DFT results

* InGaZnO4 in the amorphous state, Ga atom (bonded to 4 O; 3.54 Å from the defect) at an O vacancy holding one H (charge +1; as H on metal; the missing O was bonded to 1 In, 2 Ga and 1 Zn; nearest metals Zn at 2.0 Å, Ga at 2.2 Å, In at 2.3 Å, Zn at 3.3 Å and Ga at 3.4 Å): DFT-r2SCAN (remark: not checked against measurements; a learned potential made the glass; includes a lasting rearrangement of the glass; without the cell's charged background, about 0.2 eV higher per unit of positive charge; with the core hole its sign may differ) initial-state Ga 1s binding-energy shift (relative to its element's mean in the defect-free film) -0.21 eV, initial-state Ga 1s binding-energy shift (relative to the same atom without the defect) -0.07 eV
* amorphous HfO2 with an OH coverage of 6.7 nm⁻², etch step *Hf + *OH + HBr(g) → *Hf-Br + H2O(g) (HBr turning OH into H2O), in-plane supercell area: 1.19 nm2: r2SCAN+rVV10 (remark: not checked against measurements; one patch of a glass that a learned potential made) adsorption energy before reaction (negative if bound) -0.54 eV, reaction energy (from the separated reactants to the separated products) -0.63 eV, reaction energy (from the separated reactants to the separated products, at the best site found) -0.74 eV, reaction energy (from the separated reactants to the adsorbed products, before desorption) -1.29 eV, desorption energy of the gaseous product 0.66 eV
* normal Ga-O bond near the interface of a-Al2O3 on a-In3GaZn2O8, 0.4 Å into the amorphous Al2O3 from interface 1, total charge 0, reaction: Ga-O + H2O → Ga-OH + H-O: RPBE (remark: one path at one site in one model; may include a change elsewhere in the stack; the products have a lower arrangement; not checked against measurements) reverse barrier 0.17 eV, reaction energy (final less initial state) 0.85 eV
* H-transfer step from adsorbed CH2 to the Ni(111) surface, CH2* → CH* + H*: harmonic transition-state theory on optB88-vdW//rev-vdW-DF2 (remark: the same calculation in rev-vdW-DF2 missed its lab check on barriers) log10 of the forward rate constant in s⁻¹ (200 °C) 10.5, log10 of the forward rate constant in s⁻¹ (300 °C) 10.9, log10 of the forward rate constant in s⁻¹ (400 °C) 11.3, log10 of the backward rate constant in s⁻¹ (300 °C, per site at unit coverages) 7.6
* amorphous SiO2 with 4.1 OH/nm², RuO4 adsorbed, 1.45 nm² periodic slab model: r2SCAN+rVV10 (remark: one patch of a glass that a learned potential made; the slab has a lower form) shortest distance from the molecule's Ru to the surface's O 3.24 Å, net Bader charge of the adsorbed molecule -0.02 e
* β-Si3N4(0001) with NH2 and NH coverages of 6.0 and 6.0 nm⁻², etch step (*N)2(*NH)Si(OH) + HF(g) → (*N)(*NH)SiF(OH) + *NH (HF breaking the Si-N back bond (to *N)), lateral cell size: 1.50 nm²: r2SCAN+rVV10 (remark: not checked against measurements) adsorption energy before reaction (negative if bound) -0.73 eV, reaction energy (from the separated reactants to the product) 0.02 eV, reaction energy (from the separated reactants to the product, at the best site found) -0.16 eV
* surface reaction NH3* + O* → NH2* + OH* on the Ru/Si-terminated (110) surface of CsCl-type RuSi: RPBE//rev-vdW-DF2 activation barrier from the separately adsorbed reactants 0.78 eV
* the reaction CH3NH2* → CH2NH2* + H* on Al/Ir-terminated IrAl(110): rev-vdW-DF2 (remark: this method missed its lab check) activation barrier from the adsorbed reactant 0.87 eV, energy of the transition state relative to the gas-phase reactant -0.27 eV
* amorphous In-Ga-Zn oxide (In:Ga:Zn = 10:1:1), O atom (bonded to 3 In; 3.46 Å from the defect) at an O vacancy holding one H (charge +1; as H on metal; the missing O was bonded to 3 In and 1 Zn; nearest metals In at 2.1 Å, In at 2.2 Å, Zn at 2.4 Å, In at 2.8 Å and In at 3.4 Å): HSE06 on r2SCAN geometries (remark: such values missed their lab check; a learned potential made the glass; the sign means little, as η is near 1) quadrupole coupling C_Q of ¹⁷O -2.61 MHz
* H-transfer step from adsorbed CH3O to the Rh(211) surface, CH3O* → HCHO* + H*: optB88-vdW//rev-vdW-DF2 (remark: the same calculation in rev-vdW-DF2 missed its lab check) activation barrier from the adsorbed reactant 0.74 eV
* one Pt atom on free-standing monolayer 1H-MoS2 with Re in place of one Mo, where it lands: r2SCAN+rVV10 Bader charge of Pt 0.09 e, shortest Pt-S distance 2.28 Å, shortest Pt-Mo distance 2.70 Å
* AlH(CH3)Cl on Al-terminated Al3Ti(110): rev-vdW-DF2 (remark: some starts fell apart, so it may be short-lived) zero-point energy change on adsorption 0.02 eV, net Bader charge on the adsorbate -1.02 e, work function change on adsorption (one adsorbate per 1.4 nm²) 0.22 eV, highest harmonic wavenumber of the adsorbate 3003 cm-1
* Cu(100) (clean surface), reaction HfCl4 → HfCl3* + Cl* at a full inhibitor layer of (dimethylamino)trimethylsilane (bound by SiMe3(NMe2) → SiC5H14N* + ½ H2; 2.0 per nm²), 1.01 nm² periodic slab model: r2SCAN+rVV10 (remark: not checked against measurements; the inhibitors move aside, over an unknown barrier) reaction energy (from the separated reactants to the adsorbed products) -1.07 eV
* H-terminated Si(110) (apart from the reaction site), band of the Si-H stretch of SiH bonded to three Si (3 modes per cell) at the reacting site before the step Cl* + H* → HCl(g) (at two bonded surface atoms (Si-Cl and Si-H)), slab model with a cell area of 1.3 nm²: rev-vdW-DF2 harmonic wavenumber (intensity-weighted mean) 2091 cm-1
* amorphous 5:1:6 indium-gallium-zinc oxide, Ga atom (neighbours O at 1.77, 1.82 and 1.83 Å; H at 1.67 Å; nearest metal Zn at 2.86 Å; 1.67 Å from the defect) at an O vacancy holding one H (charge -1; as H on metal; the missing O was bonded to 1 In, 1 Ga and 2 Zn; nearest metals Zn at 1.9 Å, Ga at 1.9 Å, In at 2.2 Å, Zn at 2.3 Å and Zn at 3.4 Å): LAK on r2SCAN geometries (remark: such values missed their lab check; a learned potential made the glass; it may ionize in a larger cell; metals trap two of the electrons, and in HSE06 such forms are almost never as stable as charge +1) quadrupole coupling C_Q of ⁷¹Ga 25.7 MHz, field-gradient asymmetry η 0.43
* L21 Ni2ZnGe: TASK (remark: not checked against measurements) Fermi surface area summed over both spins 42.6 Å⁻², mean Fermi velocity 7.52 ×10⁵ m/s, density of states at the Fermi level 0.416 states/(eV atom)
* the aqueous cleavage of the Si-N bond of SiF3-NHSiH3 (a cluster model of silicon nitride) by HF2⁻, 3 further explicit waters, etchant at 1 mol/L, associative path: ωB97M-V/C-PCM//B3LYP-D4 (remark: this method missed its lab check; the vibrations don't confirm a saddle) Gibbs energy of the first transition state relative to the separated reactants (Si-F forms, 25 °C) 30.1 kJ/mol
* Al2O3(0001) (α phase, clean surface), ordered monolayer of the phosphonic acid C4H11O3P (R-PO(OH)2 → RPO3H* + H*, R = butyl, H* on a surface anion), packing density 3.41 molecules/nm², 2 per supercell: rev-vdW-DF2 (remark: not checked against measurements; protons moved, so the layer isn't quite the equation's product; includes a rearrangement of the surface) reaction energy per molecule (from the uncoated surface and the gas, negative if favourable) -3.84 eV, reaction energy per area (from the uncoated surface and the gas, negative if favourable) -13.1 eV/nm²
* gas-phase reaction Ru(CH2CHCH2)2(cod) → Ru(cod) + CH2CHCH2CH2CHCH2, cod: 1,5-cyclooctadiene: optB88-vdW//PBE0-D3(BJ) (remark: not checked against measurements) reaction enthalpy at 298 K 280.4 kJ/mol
* tausonite (strontium titanium oxide), copper substituting for titanium, each chemical potential set to the energy per atom of the pure element: rev-vdW-DF2 with HSE06 band edges (remark: not checked against measurements) formation energy with Fermi level in mid gap 8.90 eV, most stable charge with Fermi level in mid gap -1 e
* amorphous In-Zn oxide (In:Zn = 2:1), In atom (bonded to 5 O; 4.00 Å from the defect) at an O vacancy holding one H (charge +1; as H on metal; the missing O was bonded to 3 In and 1 Zn; nearest metals Zn at 2.2 Å, In at 2.2 Å, In at 2.3 Å, In at 2.3 Å and Zn at 3.4 Å): DFT-r2SCAN (remark: such values missed their lab check, which had only other elements; a learned potential made the glass) quadrupole coupling C_Q of ¹¹⁵In -83 MHz, field-gradient asymmetry η 0.53
* amorphous 2:1:1 indium-gallium-zinc oxide, O atom (bonded to 1 Ga and 2 Zn; 3.82 Å from the defect) at an O vacancy (charge +2; the missing O was bonded to 3 In; nearest metals In at 2.2 Å, In at 2.5 Å, Ga at 2.7 Å, Zn at 2.7 Å and Zn at 2.8 Å): LAK on r2SCAN geometries (remark: such values missed their lab check; a learned potential made the glass; includes a lasting rearrangement of the glass) quadrupole coupling C_Q of ¹⁷O 4.45 MHz
* decomposition of chemisorbed or physisorbed CH3NHCHCH to surface-bound CH3NCHCH and H on Co/Si-terminated CoSi(100): rev-vdW-DF2 (remark: not checked against measurements) reaction energy (each species adsorbed separately) -0.02 eV
* N_S point defect in suspended monolayer 2H-WS2: rev-vdW-DF2 (remark: not checked against measurements) formation energy when neutral (from N2 gas and α-S) 1.62 eV